Computed values

Within r2SCAN+rVV10, WMo3P6SbAs (space group Cm) (remark: doubtful: it includes the strain energy of another functional's geometry) is found to have a formation energy of -0.39 eV per atom.
NaLiB₁₂C₂ (space group Pm) was studied in DFT (PBEsol), where its formation energy equals -0.16 eV per atom.
TaNb₂Al (space group P4/mmm) was studied in PET-MAD-S 1.6 (machine-learned potential), where its formation energy equals -0.16 eV per atom.
Ba6SbAsCl2Br4 (space group I4/mmm) was studied in DFT (PBEsol), where its formation energy equals -1.96 eV per atom.
Ca₅InGa₂ (space group I4/mcm) was studied in r2SCAN meta-GGA, where its formation energy equals -0.48 eV per atom.
Within r2SCAN meta-GGA, InAl₆Sb₇ (space group R3m) is found to have a formation energy of -0.26 eV per atom.
Within PET-OMAD-S (machine-learned potential), TiNbSi₄ (space group F222) is found to have a formation energy of -0.67 eV per atom.
Within HSE06 hybrid DFT, NbCoSi (space group P4/nmm) (remark: doubtful: it includes the strain energy of another functional's geometry) is found to have a formation energy of -0.59 eV per atom.
Within DFT (PBEsol), Ca₃Ni₄Si₄N₃ (space group I4/mmm) is found to have a formation energy of -0.92 eV per atom.
Within PET-MAD-S 1.6 (machine-learned potential), Ag₆Cu (space group R3̄m) is found to have a formation energy of 0.05 eV per atom.
Within DFT-LDA, VHf₂Se₂S₄ (space group C2/m) (remark: doubtful: it includes the strain energy of another functional's geometry) is found to have a formation energy of -1.28 eV per atom.
Within HSE06 hybrid DFT, PtSn2 (space group P21/c) (remark: doubtful: it includes the strain energy of another functional's geometry) is found to have a formation energy of -0.50 eV per atom.